DFT results

With transition-state theory on ωB97M-V//PBE0-D3(BJ), we obtain for the gas-phase reaction SnCl3(NEtMe) → SnCl3(NHMe) + C2H4 (remark: not checked against measurements) a log10 of the first-order rate coefficient at the high-pressure limit, in s⁻¹, at 200 °C of -19.0, a log10 of the first-order rate coefficient at the high-pressure limit, in s⁻¹, at 300 °C of -13.3 and a log10 of the first-order rate coefficient at the high-pressure limit, in s⁻¹, at 400 °C of -9.3.

With transition-state theory on CCSD(T)//PBE0-D3(BJ), we obtain for the gas-phase reaction SiH3(CH2tBu) → SiH2 + neopentane (remark: not checked against measurements) a log10 of the first-order rate coefficient at the high-pressure limit, in s⁻¹, at 200 °C of -18.0, a log10 of the first-order rate coefficient at the high-pressure limit, in s⁻¹, at 300 °C of -12.4 and a log10 of the first-order rate coefficient at the high-pressure limit, in s⁻¹, at 400 °C of -8.5.

With transition-state theory on r2SCAN-D4//PBE0-D3(BJ), we obtain for the gas-phase reaction TiH(NEtMe)3 → Ti(NEtMe)2 + HNEtMe (remark: not checked against measurements; the saddle lies below the separated products; the program warned about an electronic state; the products need a change of spin) a log10 of the first-order rate coefficient at the high-pressure limit, in s⁻¹, at 200 °C of -9.1, a log10 of the first-order rate coefficient at the high-pressure limit, in s⁻¹, at 300 °C of -5.2 and a log10 of the first-order rate coefficient at the high-pressure limit, in s⁻¹, at 400 °C of -2.4.

Calculations on the gas-phase reaction SiH2I2 → SiI2 + H2 with transition-state theory on ωB97M-V//PBE0-D3(BJ) (remark: not checked against measurements) yield a log10 of the first-order rate coefficient at the high-pressure limit, in s⁻¹, at 200 °C of -15.6, a log10 of the first-order rate coefficient at the high-pressure limit, in s⁻¹, at 300 °C of -10.5 and a log10 of the first-order rate coefficient at the high-pressure limit, in s⁻¹, at 400 °C of -6.8.

With transition-state theory on ωB97M(2)//PBE0-D3(BJ), we obtain for the gas-phase reaction ZnCl(NHMe) → ZnHCl + HN=CH2 (remark: not checked against measurements) a log10 of the first-order rate coefficient at the high-pressure limit, in s⁻¹, at 200 °C of -8.3, a log10 of the first-order rate coefficient at the high-pressure limit, in s⁻¹, at 300 °C of -4.6 and a log10 of the first-order rate coefficient at the high-pressure limit, in s⁻¹, at 400 °C of -2.0.

Calculations on the gas-phase reaction GeH3(OiPr) → GeH3(OH) + propene with transition-state theory on PBE0-D3(BJ) (remark: not checked against measurements) yield a log10 of the first-order rate coefficient at the high-pressure limit, in s⁻¹, at 200 °C of -14.0, a log10 of the first-order rate coefficient at the high-pressure limit, in s⁻¹, at 300 °C of -9.1 and a log10 of the first-order rate coefficient at the high-pressure limit, in s⁻¹, at 400 °C of -5.7.

Calculations on the gas-phase reaction WO(OiPr)4 → WO(OH)(OiPr)3 + propene with transition-state theory on ωB97M(2)//PBE0-D3(BJ) (remark: not checked against measurements) yield a log10 of the first-order rate coefficient at the high-pressure limit, in s⁻¹, at 200 °C of -10.9, a log10 of the first-order rate coefficient at the high-pressure limit, in s⁻¹, at 300 °C of -6.6 and a log10 of the first-order rate coefficient at the high-pressure limit, in s⁻¹, at 400 °C of -3.6.

With transition-state theory on PBE0-D3(BJ)//ωB97M-V, we obtain for the gas-phase reaction PH2Br → PH + HBr (remark: not checked against measurements; the products need a change of spin) a log10 of the first-order rate coefficient at the high-pressure limit, in s⁻¹, at 200 °C of -18.1, a log10 of the first-order rate coefficient at the high-pressure limit, in s⁻¹, at 300 °C of -12.4 and a log10 of the first-order rate coefficient at the high-pressure limit, in s⁻¹, at 400 °C of -8.4.

With transition-state theory on ωB97M-V//PBE0-D3(BJ), we obtain for the gas-phase reaction Zn(NEtMe)2 → ZnH(NEtMe) + MeN=CHMe (remark: not checked against measurements) a log10 of the first-order rate coefficient at the high-pressure limit, in s⁻¹, at 200 °C of -5.9, a log10 of the first-order rate coefficient at the high-pressure limit, in s⁻¹, at 300 °C of -2.5 and a log10 of the first-order rate coefficient at the high-pressure limit, in s⁻¹, at 400 °C of -0.1.

With transition-state theory on PBE0-D3(BJ), we obtain for the gas-phase reaction GaH2(tBu) → GaH3 + Me2C=CH2 (remark: not checked against measurements) a log10 of the first-order rate coefficient at the high-pressure limit, in s⁻¹, at 200 °C of -2.5, a log10 of the first-order rate coefficient at the high-pressure limit, in s⁻¹, at 300 °C of 0.1 and a log10 of the first-order rate coefficient at the high-pressure limit, in s⁻¹, at 400 °C of 1.9.

Calculations on the gas-phase reaction SbH2(NHMe) → SbH3 + HN=CH2 with transition-state theory on PBE0-D3(BJ) (remark: not checked against measurements) yield a log10 of the first-order rate coefficient at the high-pressure limit, in s⁻¹, at 200 °C of -19.8, a log10 of the first-order rate coefficient at the high-pressure limit, in s⁻¹, at 300 °C of -14.1 and a log10 of the first-order rate coefficient at the high-pressure limit, in s⁻¹, at 400 °C of -10.0.

With transition-state theory on r2SCAN-D4//PBE0-D3(BJ), we obtain for the gas-phase reaction AsH2(OH) → AsH + H2O (remark: not checked against measurements; the products need a change of spin) a log10 of the first-order rate coefficient at the high-pressure limit, in s⁻¹, at 200 °C of -9.4, a log10 of the first-order rate coefficient at the high-pressure limit, in s⁻¹, at 300 °C of -5.4 and a log10 of the first-order rate coefficient at the high-pressure limit, in s⁻¹, at 400 °C of -2.6.

Calculations on the gas-phase reaction ZnMe(NEtMe) → ZnMe(NHMe) + C2H4 with transition-state theory on PBE0-D3(BJ) (remark: not checked against measurements) yield a log10 of the first-order rate coefficient at the high-pressure limit, in s⁻¹, at 200 °C of -15.3, a log10 of the first-order rate coefficient at the high-pressure limit, in s⁻¹, at 300 °C of -10.2 and a log10 of the first-order rate coefficient at the high-pressure limit, in s⁻¹, at 400 °C of -6.7.

Calculations on the gas-phase reaction SbH2(NEtMe) → SbH + HNEtMe with transition-state theory on ωB97M-V//PBE0-D3(BJ) (remark: not checked against measurements; the products need a change of spin) yield a log10 of the first-order rate coefficient at the high-pressure limit, in s⁻¹, at 200 °C of -5.7, a log10 of the first-order rate coefficient at the high-pressure limit, in s⁻¹, at 300 °C of -2.4 and a log10 of the first-order rate coefficient at the high-pressure limit, in s⁻¹, at 400 °C of -0.1.

Calculations on the gas-phase reaction VO(OiPr)3 → V(O)H(OiPr)2 + Me2CO with transition-state theory on ωB97M-V//PBE0-D3(BJ) (remark: not checked against measurements) yield a log10 of the first-order rate coefficient at the high-pressure limit, in s⁻¹, at 200 °C of -7.4, a log10 of the first-order rate coefficient at the high-pressure limit, in s⁻¹, at 300 °C of -3.6 and a log10 of the first-order rate coefficient at the high-pressure limit, in s⁻¹, at 400 °C of -0.9.

Calculations on the gas-phase reaction AsH2(NEt2) → AsH + HNEt2 with transition-state theory on r2SCAN-D4//PBE0-D3(BJ) (remark: not checked against measurements; the products need a change of spin) yield a log10 of the first-order rate coefficient at the high-pressure limit, in s⁻¹, at 200 °C of -4.4, a log10 of the first-order rate coefficient at the high-pressure limit, in s⁻¹, at 300 °C of -1.3 and a log10 of the first-order rate coefficient at the high-pressure limit, in s⁻¹, at 400 °C of 0.9.

With transition-state theory on PBE0-D3(BJ), we obtain for the gas-phase reaction SiCl3(NHEt) → SiCl3(NH2) + C2H4 (remark: not checked against measurements) a log10 of the first-order rate coefficient at the high-pressure limit, in s⁻¹, at 200 °C of -20.3, a log10 of the first-order rate coefficient at the high-pressure limit, in s⁻¹, at 300 °C of -14.4 and a log10 of the first-order rate coefficient at the high-pressure limit, in s⁻¹, at 400 °C of -10.2.

With transition-state theory on ωB97M-V//PBE0-D3(BJ), we obtain for the gas-phase reaction SnMe3(NEtMe) → SnHMe3 + MeN=CHMe (remark: not checked against measurements) a log10 of the first-order rate coefficient at the high-pressure limit, in s⁻¹, at 200 °C of -14.1, a log10 of the first-order rate coefficient at the high-pressure limit, in s⁻¹, at 300 °C of -9.3 and a log10 of the first-order rate coefficient at the high-pressure limit, in s⁻¹, at 400 °C of -5.9.

Calculations on the gas-phase reaction GaMe2(NiPr2) → GaMe2(NHiPr) + propene with transition-state theory on ωB97M(2)//PBE0-D3(BJ) (remark: not checked against measurements) yield a log10 of the first-order rate coefficient at the high-pressure limit, in s⁻¹, at 200 °C of -17.6, a log10 of the first-order rate coefficient at the high-pressure limit, in s⁻¹, at 300 °C of -12.2 and a log10 of the first-order rate coefficient at the high-pressure limit, in s⁻¹, at 400 °C of -8.4.

Calculations on the gas-phase reaction BMe2(O2CH) → BHMe2 + CO2 with transition-state theory on ωB97M-V//PBE0-D3(BJ) (remark: not checked against measurements) yield a log10 of the first-order rate coefficient at the high-pressure limit, in s⁻¹, at 200 °C of -2.2, a log10 of the first-order rate coefficient at the high-pressure limit, in s⁻¹, at 300 °C of 0.6 and a log10 of the first-order rate coefficient at the high-pressure limit, in s⁻¹, at 400 °C of 2.6.

Calculations on the gas-phase reaction InCl2(OEt) → InCl2(OH) + C2H4 with transition-state theory on r2SCAN-D4//PBE0-D3(BJ) (remark: not checked against measurements) yield a log10 of the first-order rate coefficient at the high-pressure limit, in s⁻¹, at 200 °C of -11.3, a log10 of the first-order rate coefficient at the high-pressure limit, in s⁻¹, at 300 °C of -6.9 and a log10 of the first-order rate coefficient at the high-pressure limit, in s⁻¹, at 400 °C of -3.8.

With transition-state theory on r2SCAN-D4//PBE0-D3(BJ), we obtain for the gas-phase reaction Si(NHMe)(NMe2)3 → SiH(NMe2)3 + HN=CH2 (remark: not checked against measurements) a log10 of the first-order rate coefficient at the high-pressure limit, in s⁻¹, at 200 °C of -22.6, a log10 of the first-order rate coefficient at the high-pressure limit, in s⁻¹, at 300 °C of -16.5 and a log10 of the first-order rate coefficient at the high-pressure limit, in s⁻¹, at 400 °C of -12.2.

Calculations on the gas-phase reaction GaH2(NHMe) → GaH3 + HN=CH2 with transition-state theory on PBE0-D3(BJ) (remark: not checked against measurements; the saddle lies below the separated products) yield a log10 of the first-order rate coefficient at the high-pressure limit, in s⁻¹, at 200 °C of -4.7, a log10 of the first-order rate coefficient at the high-pressure limit, in s⁻¹, at 300 °C of -1.6 and a log10 of the first-order rate coefficient at the high-pressure limit, in s⁻¹, at 400 °C of 0.6.

With transition-state theory on CCSD(T)//PBE0-D3(BJ), we obtain for the gas-phase reaction Si(NMe2)3(StBu) → Si(NMe2)3(SH) + Me2C=CH2 (remark: not checked against measurements) a log10 of the first-order rate coefficient at the high-pressure limit, in s⁻¹, at 200 °C of -11.8, a log10 of the first-order rate coefficient at the high-pressure limit, in s⁻¹, at 300 °C of -7.3 and a log10 of the first-order rate coefficient at the high-pressure limit, in s⁻¹, at 400 °C of -4.1.

With transition-state theory on PBE0-D3(BJ), we obtain for the gas-phase reaction MoEt4 → MoHEt3 + C2H4 (remark: not checked against measurements) a log10 of the first-order rate coefficient at the high-pressure limit, in s⁻¹, at 200 °C of -5.9, a log10 of the first-order rate coefficient at the high-pressure limit, in s⁻¹, at 300 °C of -2.7 and a log10 of the first-order rate coefficient at the high-pressure limit, in s⁻¹, at 400 °C of -0.5.

With transition-state theory on CCSD(T)//PBE0-D3(BJ), we obtain for the gas-phase reaction HfEt(OMe)3 → HfH(OMe)3 + C2H4 (remark: not checked against measurements) a log10 of the first-order rate coefficient at the high-pressure limit, in s⁻¹, at 200 °C of -4.2, a log10 of the first-order rate coefficient at the high-pressure limit, in s⁻¹, at 300 °C of -1.2 and a log10 of the first-order rate coefficient at the high-pressure limit, in s⁻¹, at 400 °C of 0.9.

Calculations on the gas-phase reaction SiF3(OiPr) → SiF3(OH) + propene with transition-state theory on ωB97M-V//PBE0-D3(BJ) (remark: not checked against measurements) yield a log10 of the first-order rate coefficient at the high-pressure limit, in s⁻¹, at 200 °C of -11.2, a log10 of the first-order rate coefficient at the high-pressure limit, in s⁻¹, at 300 °C of -6.8 and a log10 of the first-order rate coefficient at the high-pressure limit, in s⁻¹, at 400 °C of -3.7.

With transition-state theory on r2SCAN-D4//PBE0-D3(BJ), we obtain for the gas-phase reaction La(tBu)3 → LaH(tBu)2 + Me2C=CH2 (remark: not checked against measurements; the saddle lies below the separated products) a log10 of the first-order rate coefficient at the high-pressure limit, in s⁻¹, at 200 °C of 7.3, a log10 of the first-order rate coefficient at the high-pressure limit, in s⁻¹, at 300 °C of 8.3 and a log10 of the first-order rate coefficient at the high-pressure limit, in s⁻¹, at 400 °C of 9.1.

With transition-state theory on PBE0-D3(BJ), we obtain for the gas-phase reaction SnH3(SiH3) → SnH2 + SiH4 (remark: not checked against measurements) a log10 of the first-order rate coefficient at the high-pressure limit, in s⁻¹, at 200 °C of -1.9, a log10 of the first-order rate coefficient at the high-pressure limit, in s⁻¹, at 300 °C of 0.8 and a log10 of the first-order rate coefficient at the high-pressure limit, in s⁻¹, at 400 °C of 2.6.

With transition-state theory on ωB97M-V//PBE0-D3(BJ), we obtain for the gas-phase reaction BiH2(NH2) → BiH + NH3 (remark: not checked against measurements; the products need a change of spin) a log10 of the first-order rate coefficient at the high-pressure limit, in s⁻¹, at 200 °C of -4.3, a log10 of the first-order rate coefficient at the high-pressure limit, in s⁻¹, at 300 °C of -1.2 and a log10 of the first-order rate coefficient at the high-pressure limit, in s⁻¹, at 400 °C of 1.0.

With transition-state theory on ωB97M(2)//PBE0-D3(BJ), we obtain for the gas-phase reaction GeMe3(tBu) → GeHMe3 + Me2C=CH2 (remark: not checked against measurements) a log10 of the first-order rate coefficient at the high-pressure limit, in s⁻¹, at 200 °C of -31.3, a log10 of the first-order rate coefficient at the high-pressure limit, in s⁻¹, at 300 °C of -23.4 and a log10 of the first-order rate coefficient at the high-pressure limit, in s⁻¹, at 400 °C of -17.8.

Calculations on the gas-phase reaction GeCl3(OEt) → GeCl3(OH) + C2H4 with transition-state theory on PBE0-D3(BJ) (remark: not checked against measurements) yield a log10 of the first-order rate coefficient at the high-pressure limit, in s⁻¹, at 200 °C of -13.0, a log10 of the first-order rate coefficient at the high-pressure limit, in s⁻¹, at 300 °C of -8.2 and a log10 of the first-order rate coefficient at the high-pressure limit, in s⁻¹, at 400 °C of -4.9.